1. SiC (P63mc), As on Si's site at the triple Shockley stacking fault (5,3) on (0001), 4H polytype, Zhdanov numbers counted towards the Si face, charge +1: r²SCAN (VASP) (remark: not checked against measurements; uncertain by about 0.01 eV from the potential step across the fault) energy change on moving the guest from a bulk cubic site on its lower-energy side of the polar fault to the site nearest the fault plane (negative if bound) 0.153 eV, energy change on moving the guest from a bulk cubic site on its lower-energy side of the polar fault to the lowest-energy site near the fault (negative if bound) 0.085 eV
2. ruthenium (Ru) (P63/mmc), substitutional Mg solute on the Ru site at a coherent (10-12) twin boundary: DFT (r2SCAN) (remark: not checked against measurements; the reference site may not be converged) segregation energy E_seg at the fault-plane site with the smaller atomic volume, negative if segregation is favourable -0.164 eV, ΔE_seg (most favorable site near the fault, negative = segregation favored) -0.465 eV